Computed values

When SrCr₂O₄ (Pmmn, orthorhombic) (600 K) is calculated with r2SCAN+U, the lattice thermal conductivity (a) is 8.4 W/(m K), the lattice thermal conductivity (b) is 4.0 W/(m K) and the lattice thermal conductivity (c) is 9.4 W/(m K).

We ran r2SCAN+rVV10 on InSnF₃ (Cmcm, orthorhombic) (remark: has imaginary modes; without LO-TO splitting) and found that its highest zone-center phonon frequency is 431 cm⁻¹.

We ran r2SCAN+rVV10 on CuSe₂Br (P2₁/c, monoclinic) (300 K) and found that its median free path (heat carriers) is 17 nm, its median speed (heat carriers) is 1.3 km/s and its median lifetime (heat carriers) is 12 ps.

We ran HSE06 on Ag2AuGaF6 (C2/m) and found that its electronic permittivity is 3.32, its refractive index is 1.82, its birefringence is 0.270, its reflectance below the gap is 0.085 and its electronic polarisability is 14.6 Å³ per formula unit.

We ran PBEsol + spin-orbit coupling on Ca₃AuIn₃Ge₂ (P6̄2m, hexagonal) and found that its plasma energy (a) is 2.9 eV and its plasma energy (c) is 2.9 eV.

We ran r2SCAN on double perovskite Eu₂HoTaO₆ and found that its mean phonon frequency (Eu) is 100 cm-1, its mean phonon frequency (Ho) is 147 cm-1, its mean phonon frequency (Ta) is 175 cm-1 and its mean phonon frequency (O) is 390 cm-1.

We ran r2SCAN+rVV10 on HfSeS (P2₁/m, monoclinic) (600 K) and found that its median speed (heat carriers along the worst direction) is 1.4 km/s and its median lifetime (heat carriers along the worst direction) is 36 ps.

We ran r2SCAN on GaAl3O6 (R-3) and found that its highest phonon frequency is 857 cm-1, its highest longitudinal phonon frequency at gamma is 857 cm-1, its mean phonon frequency is 471 cm-1, its Debye temperature of the mean phonon frequency is 903 K, its widest phonon gap is 0 cm-1 and its zero point energy is 87.6 meV/atom.

When LaCuHf2N4 (Cmcm) (at 600 K) is calculated with r2SCAN, the lattice thermal conductivity (a) is 3.6 W/(m K), the lattice thermal conductivity (b) is 2.5 W/(m K) and the lattice thermal conductivity (c) is 1.9 W/(m K).

When Sr₄SnTe₅ (I4/mmm, tetragonal) is calculated with r2SCAN + spin-orbit coupling (remark: The undoped crystal's own electrons and holes change the coefficient by 10 μV/K or more up to 10¹⁸ per cm³ at 900 K, and the second set's often at heavier doping and lower temperature too. Those values hang on the gap, and on giving electrons and holes the same relaxation time. r2SCAN usually makes a gap too narrow. HSE06 gives these bands a gap of 1.08 eV), the undoped conductivity over relaxation time (600 K) is 0.0017 ×10¹⁸ per Ω m s and the undoped conductivity over relaxation time (900 K) is 0.048 ×10¹⁸ per Ω m s.

When conduction electrons in lanthanum oxybromide (LaOBr) (P4/nmm, tetragonal) is calculated with HSE06 + spin-orbit coupling, the Seebeck coefficient at 300 K (doping 1e+18 per cm³) is -427 μV/K, the Seebeck coefficient at 300 K (doping 1e+19 per cm³) is -235 μV/K and the Seebeck coefficient at 300 K (doping 1e+20 per cm³) is -83 μV/K.

We ran r2SCAN on CdSiAsP (I212121) (remark: without LO-TO splitting) and found that its highest zone-center phonon frequency is 461 cm⁻¹.